Simulation summary

Compound & Symmetry & System & Method & Remark & Result \\
\hline
amorphous InGaZnO4 (cooled at 270 K/ps) & - & Ga atom (bonded to 5 O; 2.47 Å from the defect) at interstitial H (charge -1; as a hydroxyl; nearest metals Ga at 2.5 Å, Ga at 2.6 Å, Zn at 2.6 Å, Ga at 2.8 Å and Zn at 2.9 Å) & r2SCAN & not checked against measurements; a learned potential made the glass; it may ionize in a larger cell; metals trap two of the electrons, and in HSE06 such forms are almost never as stable as charge +1; without the cell's charged background, about 0.2 eV higher per unit of positive charge; with the core hole its sign may differ & initial-state Ga 1s core-level binding energy shift relative to the Ga average in the defect-free film 0.25 eV; Ga 1s BE shift (initial state only, same atom, defective minus pristine) 0.33 eV \\
otherwise clean Si(001)-2×1, with its top layer of Ge & - & reaction H* + H* → H2(g) (recombinative desorption) at the two atoms of one dimer (Ge-H and Ge-H), 2.36 nm² cell & r2SCAN+rVV10 & not checked against measurements; other bonds change too; the surface rearranged as it relaxed & E$_{rxn}$ to fully separated products 1.27 eV; reaction energy to the adsorbed products, before desorption 1.20 eV; desorption energy of the gas-phase product 0.08 eV \\
solid Y(C9H19N2)(C5Me5)2 (C9H19N2 has SMILES CCC(=NC(C)C)[N-]C(C)C) & - & molecular crystal, space group P21/c, 4 formula units per primitive cell & rev-vdW-DF2 & this method missed its lab check on differences between like compounds; this functional's sublimation energies depend on the pseudopotentials & ΔE$_{sub}$ (static, no vibrations) 152.4 kJ/mol; sublimation enthalpy at 298 K, estimated as the static lattice energy magnitude minus 2RT 147.5 kJ/mol; negative of the intermolecular lattice energy 157.2 kJ/mol; molecular relaxation energy (gas-phase minimum minus isolated molecule at its crystal geometry) -4.8 kJ/mol \\
monoclinic HfO2 & P21/c & N on O's site, charge +2, spin 1/2, on the O site with 3 Hf at a mean 2.08 Å, about C1 symmetry, nucleus: Hf with 7 O at 2.03 to 2.26 Å, 3.09 Å from the atom with the most spin & PBEsol on HSE06 geometries & the isotropic part lacks core polarization & Hf-177 isotropic HFCC 27.0 MHz; ¹⁷⁷Hf anisotropic hyperfine parameter b (A∥ = a + 2b) 3.07 MHz \\
bare Co(0001) substrate & - & ordered monolayer of the phosphonic acid C12H27O3P (R-PO(OH)2 → RPO3H* + ½ H2, R = dodecyl), 3.17 molecules/nm², 1 per cell & BEEF-vdW on rev-vdW-DF2 geometries & this kind of calculation missed its lab check; such changes were mostly too negative & work-function modification Δϕ due to the coating -0.95 eV \\
the gas-phase dissociative electron attachment e⁻ + Hf(O)H2 → HfH2 + O⁻ & - & - & ωB97M-V//ωB97X-D3(BJ) & not checked against measurements; spin-contaminated & 0 K thermochemical threshold energy 6.32 eV \\
clean tungsten (110) surface & - & MoCl5 adsorbed on a full inhibitor layer of benzotriazole (bound by benzotriazole → C6H5N3*; 2.0 per nm²), 1.48 nm² of surface per supercell & transition-state theory on r2SCAN+rVV10 & not checked against measurements; with estimated vibrations & k$_B$ T² d ln k$_{des}$/dT for molecular desorption at 400 °C 2.18 eV; log10(ν$_{des}$ / s⁻¹) for desorption of the intact molecule at 400 °C 18.7; common logarithm of k$_{des}$ in s⁻¹ for the molecularly adsorbed species leaving intact at 250 °C -2.3; common logarithm of k$_{des}$ in s⁻¹ for the molecularly adsorbed species leaving intact at 400 °C 2.4; common logarithm of k$_{des}$ in s⁻¹ for the molecularly adsorbed species leaving intact at 550 °C 5.3 \\
the reaction Al(CH3CH(CH2)CH3)(CH3)* → Al(CH3CH(CH2)CH3)* + CH3* on Al-terminated Al3Ti(110) & - & - & RPBE//rev-vdW-DF2 & this method puts whole depositions too far uphill & energy of reaction with all species adsorbed separately -0.04 eV \\
bare Ru(0001) & - & C atom (in C12H13Ru; bonded to H and 2 C, and to 2 Ru of the surface; one of 2 alike) of reacted (benzene)(1,3-cyclohexadiene)ruthenium (split into C12H13Ru (on Ru) and H (on Ru)), coverage 0.99 per nm² & PBEsol ΔSCF on r2SCAN+rVV10 geometries & not checked against measurements; other products may be lower & core-level C 1s binding-energy shift (relative to C bonded to H, 2 C and Ru in gaseous Ru(C6H6)(chd), 1.41, 1.42 and 2.24 Å from its heavy neighbours, after adding the adsorbate-free surface's work function) -0.37 eV \\
SiO* → O* + Si* on Rh(211) & - & - & rev-vdW-DF2 & this method missed its lab check & forward barrier E$_a$,fwd, referenced to the adsorbed reactant 1.31 eV; apparent activation barrier, referenced to the gas-phase reactant -2.62 eV \\
trimethyl(pyrrolidino)silane adsorbed on TiN(111), with a full layer of O in the places of the next N, and H on one O in three & - & coverage 1.08 per nm², intact & r2SCAN+rVV10 & an idealized termination; at best metastable, as a reacted form is lower in r2SCAN+rVV10 & shortest adsorbate-surface C(ads)···H(surf) contact (non-bonded) 2.21 Å; maximum adsorption-induced Si–C bond length change 0.013 Å \\
oxidative attack of CH3C(O)OOH on the Si–H bond of the SiGe model cluster Si(GeH$_3$)(SiH$_3$)$_2$-H in aqueous solution & - & 3 additional explicit water molecules, 1 M etchant, single-step oxidation & r2SCAN-D4/SMD//B3LYP-D4 & this method missed its lab check; B3LYP-D4 and ωB97M-V disagree, so the saddle may be misplaced & Gibbs free energy barrier at 25 °C (largest rise from the reactants or any preceding minimum) 76.9 kJ/mol; log10 of the pseudo-first-order Eyring rate constant per bond in s⁻¹ at 25 °C and 1 mol/L etchant -0.7 \\